Simulation summary

Compound & Space group & Case & Functional & Ionization energy [eV] \\
\hline
iron bismuth fluoride FeBi$_2$F$_8$ & C2/m & (001) facet, film thickness 8.8 Å & HISS & 5.66 \\